Calculated properties

first transition state in the aqueous cleavage of the Si-Cl bond of Si(SiH3)3-Cl (a cluster model of silicon after a halogen's etch) by HF, 1 further explicit water, etchant at 1 mol/L, associative path; at this point: Si-F forms and H transfer | ωB97M-V/SMD//B3LYP-D4 | Si-Cl Wiberg bond order (bond to the leaving group) 0.53 | intrinsic atomic orbital charge on the central Si 0.32 e | intrinsic atomic orbital charge on the leaving Cl -0.55 e | Si-F Wiberg bond order (forming bond) 0.24
transition state in the aqueous cleavage of the Si-Cl bond of Si(SiH3)3-Cl (a cluster model of silicon after a halogen's etch) by acid hydrolysis with H3O⁺, 6 further explicit waters, etchant at 1 mol/L, direct path with no adduct; at this point: Si-O forms, Si-Cl breaks and H transfer | ωB97M-V/SMD//B3LYP-D4 | Si-Cl Wiberg bond order (bond to the leaving group) 0.28 | intrinsic atomic orbital charge on the central Si 0.35 e | intrinsic atomic orbital charge on the leaving Cl -0.68 e | Si-O Wiberg bond order (forming bond) 0.47